We ran r²SCAN+rVV10 on Ca2NiPtGa in Imm2 (at 1.5 GPa) and found that its volume is 19.5 Å³/atom.
When tetragonal YSc2InN (yttrium scandium indium nitride) in P4/mmm is calculated with AM05, the density of states within about 0.2 eV of the Fermi level is 0.459 states/eV per atom.
When orthorhombic Mg7CdO8 (magnesium cadmium oxide) in Pmmm is calculated with revTPSS (remark: doubtful: it includes the strain energy of another functional's geometry), the formation energy is -2.53 eV/atom.
When hexagonal RbAuTe (rubidium gold telluride) in P63/mmc is calculated with mBEEF, the formation energy is -0.86 eV/atom.
We ran PBEsol on RbNa2Ce3S6 in C2/m and found that its density is 4.011 g/cm³, its mean distance to the nearest neighbour is 2.851 Å, its lattice constant a is 7.142 Å, its lattice constant b is 12.36 Å, its lattice constant c is 7.378 Å and its β of the conventional cell is 108.9 °.
When trigonal GaAl3PAs3 in P3m1 is calculated with PBEsol, the lowest optical phonon at the zone centre (negative if imaginary) is 52.30 cm⁻¹.
We ran HSE06 on tetragonal La2O2Se (lanthanum oxyselenide) in I4/mmm (ε_biax = -1% in the (001) plane) and found that its calculated band gap is 3.53 eV.
When trigonal GaAl3As2Bi2 in P3m1 is calculated with PBEsol, the formation energy is -0.07 eV/atom.
When orthorhombic MoTi3CN in Amm2 is calculated with vdW-DF, the calculated band gap is 0.00 eV.
We ran HSE06+D3(BJ) on monoclinic Sc2SSeTe in P21/m and found that its calculated band gap is 1.22 eV.
We ran r2SCAN on monoclinic Cd3Zn3Se2Te4 in Cm and found that its hole mass (harmonic mean over directions) is 0.266 m_e.
We ran r2SCAN on SrAuCuGe2 in I-4m2 (+0.75% biaxial strain in the (001) plane) and found that its lowest optical phonon at the zone centre (negative if imaginary) is 19.52 cm⁻¹.
We ran HSE06 on tetragonal RuCoNiAl3 intermetallic in P4mm (ε_biax = -1% in the (110) plane) and found that its density of states within about 0.2 eV of the Fermi level is 0.194 states/eV per atom, its energy relative to the unstrained cell is 3.303 meV/atom and its mean in-plane stress, positive in tension is -4.510 GPa.
When rhombohedral Bi2PS in R-3m (keeping the Bi2AsS lattice) is calculated with MS-B86bl, the density of states within about 0.2 eV of the Fermi level is 0.470 states/eV per atom and the mean Fermi velocity is 8.399 10⁵ m/s.
When BeAg2GeS4 in I-4 is calculated with TASK (remark: doubtful), the electron effective mass is 0.61 m_e.
We ran PBEsol+DMFT on orthorhombic CoGe2 (cobalt digermanide) in Cmce (+5.4% shear deformation between [001] and [100]) and found that its largest lasting moment of a d shell in the paramagnet is 0.080 μB, its largest instantaneous moment of a d shell is 1.351 μB and its mass enhancement of the quasiparticles is 1.231.
We ran LDA on AuHg2GaS4 in I-42m and found that its volume is 22.6 Å³/atom.
We ran r2SCAN on tetragonal Ag2MnSnSe4 (silver manganese tin selenide) in I-42m and found that its lowest optical phonon at the zone centre (negative if imaginary) is 33.00 cm⁻¹.
When tetragonal PtNi2Ge3 (platinum nickel germanide) in P4/mmm is calculated with BEEF-vdW, the formation energy is -0.05 eV/atom.
When LaYAg2Te4 in P21 is calculated with r2SCAN, the calculated band gap is 1.13 eV.
We ran PBEsol on trigonal MgCd5Se4Te2 in P3m1 and found that its lowest optical phonon at the zone centre (negative if imaginary) is 18.90 cm⁻¹.
We ran PBEsol on monoclinic TaHf2Mo3Al2 intermetallic in C2 (remark: without LO-TO splitting) and found that its highest zone-center phonon is 314 cm-1.
We ran r2SCAN on monoclinic Au3Sn4 intermetallic in C2/m and found that its elastic Debye temperature is 136.0 K.
When Cs2AcLaSe2S2 in P2/m is calculated with r²SCAN+SOC, the formation energy is -2.13 eV/atom.
When monoclinic NiCu2Sn4 intermetallic in C2/m (+2% strain along the [001] axis, no transverse cell relaxation) is calculated with PBEsol, the density of states within about 0.2 eV of the Fermi level is 0.372 states/eV per atom, the energy relative to the unstrained cell is 3.468 meV/atom and the uniaxial stress, positive in tension is 2.768 GPa.
We ran SevenNet-0+D3(BJ) (machine-learned potential) on tetragonal CdHgS2 (cadmium mercury sulfide) in I-42d (ε_biax = +1% in the (100) plane) and found that its lowest optical phonon at the zone centre (negative if imaginary) is 25.66 cm⁻¹.
When cubic Rb2MgZnF6 (rubidium magnesium zinc fluoride) in Fm-3m is calculated with WC, the lowest optical phonon at the zone centre (negative if imaginary) is 108.5 cm⁻¹.
We ran PBEsol on ScHfNbO6 in P-31c (remark: without LO-TO splitting) and found that its highest zone-center phonon is 720 cm-1.
When tetragonal BaBe2PAs in I4mm is calculated with TM (remark: doubtful: the gap is so narrow that the bands may be crossed or inverted), the calculated smallest direct gap is 0.119 eV.
We ran PBEsol on monoclinic MgZn3S2Se2 in C2 and found that its calculated band gap is 1.88 eV.
We ran vdW-DF3-opt2 on tetragonal Ti3Zn2In intermetallic in P4/mmm and found that its density of states within about 0.2 eV of the Fermi level is 1.062 states/eV per atom.
When RbLi2InBr5Cl in P1 (at 2 GPa) is calculated with PBEsol, the volume is 27.8 Å³/atom.